formula & symmetry & system & functional & remark & ΔE$_f$ [eV per atom] \\
\hline
monoclinic IrInS$_4$ & P2/m & - & PBEsol & - & -0.4 \\
cubic ZrAuCuIn & F$\bar{4}$3m & - & PBEsol & - & -0.4 \\
Pb3CdTe4 & Amm2 & - & r2SCAN+rVV10 & - & -0.4 \\
orthorhombic tin nitride & Pnma & - & LDA & doubtful: it includes the strain energy of another functional's geometry & -0.1 \\
zeta-V$_4$C$_3$ & - & - & HSE06 & - & -0.6 \\
orthorhombic W$_3$VS$_6$Te$_2$ & Imm2 & - & HSE06+D3(BJ) & - & -0.8 \\
Ti2N2Se & P-3m1 & - & LDA & doubtful: it includes the strain energy of another functional's geometry & -1.6 \\
tetragonal Ga$_5$AsSb$_4$ & I$\bar{4}$ & - & PBEsol & - & -0.2 \\
In5NAs3Sb & R3m & - & HSE06 & doubtful: it includes the strain energy of another functional's geometry & -0.1 \\
Cu2STe & I-42d & - & MACE-MPA-0 (machine-learned potential) & - & -0.1 \\
hexagonal MgZr$_4$InC$_2$ & P$\bar{6}$m2 & - & HSE06 & doubtful: it includes the strain energy of another functional's geometry & -0.7 \\
trigonal Sn$_2$ZrSe$_5$Te & P3m1 & - & rev-vdW-DF2 & - & -0.6 \\
rhombohedral Ba$_3$SeO$_6$ & R$\bar{3}$ & - & PBEsol & - & -2.2 \\
hexagonal HfGe & P6$_3$/mmc & - & PBEsol & - & -0.5 \\
Pt2Zn & Fd-3m & - & LDA & - & 0.1 \\
orthorhombic Cs$_2$SiAsP & Ima2 & - & LAK & doubtful: it includes the strain energy of another functional's geometry & -0.6 \\
trigonal InMnVH$_6$ & P312 & - & PBEsol & - & 0.1 \\
monoclinic Pd$_3$Co$_2$In$_2$ & C2/m & - & BEEF-vdW & - & -0.1 \\
orthorhombic ZrCrP & Pnma & - & MACE-MPA-0 (machine-learned potential) & - & -0.9 \\
Hf3PdNi2 & P4/mmm & - & LDA & doubtful: it includes the strain energy of another functional's geometry & -0.5 \\
orthorhombic Mo$_3$Rh$_4$Ni & Cmm2 & - & r2SCAN & - & -0.1 \\
1T-niobium ditelluride & - & - & rev-vdW-DF2 & - & -0.4 \\
Fe6AlGe & P-6m2 & spins ferromagnetic & PBEsol & - & -0.2 \\
rhombohedral Ti$_3$WC$_2$N$_2$ & R$\bar{3}$m & - & RPA@r2SCAN & - & -1.1 \\
hexagonal YPdCd & P$\bar{6}$2m & - & PBEsol & - & -0.7 \\
tetragonal GePb$_4$C$_4$Sn & I$\bar{4}$ & - & r2SCAN & - & 1.1 \\
monoclinic Sr$_2$ZnO$_2$Cl$_2$ & C2/m & - & r2SCAN+rVV10 & - & -2.6 \\
orthorhombic Hf$_3$TiO$_8$ & Cmmm & - & SevenNet-0 (machine-learned potential) & - & -3.3 \\
orthorhombic Zr$_2$TiGe & Cmcm & - & AM05 & doubtful: it includes the strain energy of another functional's geometry & -0.4 \\
C8H6I2N2 & Pca21 & - & r2SCAN+rVV10 & doubtful: it includes the strain energy of another functional's geometry & 0.0 \\
monoclinic Bi$_2$Sb$_2$Te$_3$S$_3$ & Pm & - & rVV10 & - & -0.3 \\
orthorhombic SnPb$_6$Si & Amm2 & - & PET-OMAD-S (machine-learned potential) & - & 0.1 \\